Calculated properties

Crystal & Symmetry & Theory & Result \\
\hline
tetragonal In$_5$RuY & P4/mmm & PET-OMat-S (machine-learned potential) & G$_{VRH}$ 32.92 GPa; Hill-averaged Young's modulus 85.63 GPa; stiffness matrix element C11 118.3 GPa; stiffness matrix element C12 43.22 GPa; stiffness matrix element C13 53.30 GPa; stiffness matrix element C33 108.0 GPa \\
cubic PdNb$_3$ & Pm$\bar{3}$n & SevenNet-0 (machine-learned potential) & G$_{VRH}$ 39.81 GPa; Hill-averaged Young's modulus 111.8 GPa; stiffness matrix element C11 292.5 GPa; stiffness matrix element C12 144.9 GPa; stiffness matrix element C44 25.67 GPa; polycrystalline Poisson's ratio ν (Hill average) 0.404 \\